DFT results

compound	system	functional	remark	result
hydroxylated (-111)-oriented monoclinic HfO2 surface with 2.3 × 10¹⁴ terminal and 2.3 × 10¹⁴ bridging OH per cm²	band of the O-H stretch of hydrogen-bonded OH bonded to two Hf (2 modes per cell) at the reacting site before the step OH* + EtSH → SEt* + H2O, 1.3 nm² cell	r2SCAN+rVV10	not checked against measurements	out-of-plane IR intensity per cell 75 km/mol
Si(001)-2×1 with adsorbed H on all spectator sites	band of the Si-H stretch of SiH bonded to Cl and two Si (one mode per cell) at the reacting site before the step Cl* + H* → HCl(g) (with both atoms from the first of two neighbouring top atoms that aren't dimerised (SiH-Cl and GeH-H); each site atom also has an outer H), 2.4 nm² cell	r2SCAN+rVV10	not checked against measurements; this method's intensities are noisy on Si and Ge, and weak ones by twofold or more	out-of-plane IR intensity per cell 0.0 km/mol
SiO2(101) (α-cristobalite, 4.9 single silanols/nm²)	band of the Hf-O stretch of OH bonded to Hf (one mode per cell) at the reacting site before the step Hf-O-H* + SiH3(NiPr2) → Hf-O-SiH3* + HNiPr2 (earlier: HfCl4 binds at O-H and loses Cl as HCl, then H2O replaces the grafted group's Cl with OH, releasing HCl (three times)), 1.6 nm² cell	PBEsol	not checked against measurements; less sure, as it couples to atoms that were held; rough, from few k-points	IR intensity per cell summed over both in-plane directions 180 km/mol
adsorbate-free Ru(0001)	band of the antisymmetric C-H stretch of CH3 bonded to N (the lower in wavenumber of 2 such; 4 modes per cell) at the reacting site after the step Hf(NMe2)4 → Hf(NMe2)3* + NMe2*, 1.0 nm² cell	r2SCAN+rVV10	not checked against measurements; the product may have lower forms	out-of-plane IR intensity per cell 22 km/mol
AlN(10-10) with all Al on-top sites singly occupied by NH2 and all N on-top sites by H	band of the rock of CH3 bonded to C (mixed with the rock of CH2 bonded to C and N; the 3rd highest in wavenumber of 3 such; 2 modes per cell) at the reacting site after the step N-H* + Hf(NEtMe)4 → N-Hf(NEtMe)3* + HNEtMe, 0.9 nm² cell	r2SCAN+rVV10	not checked against measurements; noisy force constants; the product may have lower forms	out-of-plane IR intensity per cell 2.5 km/mol
β-Si3N4(0001) (NH2: 6.0 nm⁻², NH: 6.0 nm⁻²)	band of the bend of NH bonded to two Si (the lower in wavenumber of 2 such; 2 modes per cell) at the reacting site before the step N-H* + MoF6 → N-MoF5* + HF, 1.5 nm² cell	r2SCAN+rVV10	not checked against measurements	out-of-plane IR intensity per cell 0.3 km/mol
OH/H-terminated Ge(100)-(2×1) (one of each per dimer, all OH on the same side of the dimer row)	band of the C-H stretch of CH2 bonded to C and N (the higher in wavenumber of 2 such; one mode per cell) at the reacting site after the step O-H* + Hf(NEtMe)4 → O-Hf(NEtMe)3* + HNEtMe, 1.3 nm² cell	r2SCAN+rVV10	not checked against measurements; this method's intensities are noisy on Si and Ge, and weak ones by twofold or more; the product may have lower forms	out-of-plane IR intensity per cell 2.7 km/mol
hydroxylated α-Al2O3(0001), with 15.3 bridging OH per nm²	band of the C-H stretch of CH3 bonded to O (one mode per cell) at the reacting site after the step O-H* + Hf(MeCp)2Me(OMe) → O-Hf(MeCp)2(OMe)* + CH4, 1.4 nm² cell	r2SCAN+rVV10	not checked against measurements; the product may have lower forms	out-of-plane IR intensity per cell 16 km/mol